Calculated properties

Formula; Symmetry; System; Method; Remark; Result
MgCd4S3Te2; R3m; +3% uniaxial strain along [0001], other dimensions held; GGA-PBEsol; -; "energy relative to the unstrained structure 5.785 meV per atom; axial stress under uniaxial loading (tensile positive) 2.376 GPa"
Co2PtNi; P4/mmm; -0.8% biaxial strain in the (001) plane; PET-OMat-S (machine-learned potential); -; "energy relative to the unstrained structure 1.489 meV per atom; average in-plane stress (tensile positive) -2.489 GPa"
Ta2Co; I4/mcm; +1.6% uniaxial strain along [001], other dimensions held; GGA-PBEsol; -; "energy relative to the unstrained structure 4.664 meV per atom; axial stress under uniaxial loading (tensile positive) 6.161 GPa"
La3In2Ga; P-3m1; +0.8% biaxial strain in the (11-20) plane; MACE-MPA-0 (machine-learned potential); -; "energy relative to the unstrained structure 0.968 meV per atom; average in-plane stress (tensile positive) 0.639 GPa"
NiAs-type IrSn; P63/mmc; +0.75% biaxial strain in the (11-20) plane; PET-OMAD-S (machine-learned potential); -; "energy relative to the unstrained structure 1.239 meV per atom; average in-plane stress (tensile positive) 1.296 GPa"
GaAlBi2; Pmm2; +3% biaxial strain in the (001) plane, other dimensions held; BEEF-vdW; doubtful; energy relative to the unstrained structure 13.55 meV per atom
Fe3PtPdNi7; Pmmm; +5.4% shear strain between [010] and [001]; EAM (force field); -; "energy relative to the unstrained structure 11.22 meV per atom; τ_shear 5.736 GPa"
In2Ti2O7; C2/m; +1% biaxial strain in the (001) plane; r²SCAN; -; "energy relative to the unstrained structure 1.610 meV per atom; average in-plane stress (tensile positive) 2.071 GPa"
CoPt2Cu3; Pmmm; +1% biaxial strain in the (001) plane; PET-OMat-S (machine-learned potential); -; "energy relative to the unstrained structure 2.438 meV per atom; average in-plane stress (tensile positive) 2.965 GPa"
Y3RuSn3Ge2; P-62m; +0.75% uniaxial strain along [1-100]; PET-OMat-S (machine-learned potential); -; "energy relative to the unstrained structure 0.157 meV per atom; axial stress under uniaxial loading (tensile positive) 0.243 GPa"
ScAg5; C2/m; +2% biaxial strain in the (010) plane; HSE06; doubtful; energy relative to the unstrained structure 2.354 meV per atom
Co9Cu5; Amm2; +1.2% biaxial strain in the (001) plane; MEAM (force field); -; "energy relative to the unstrained structure 2.445 meV per atom; average in-plane stress (tensile positive) 2.759 GPa"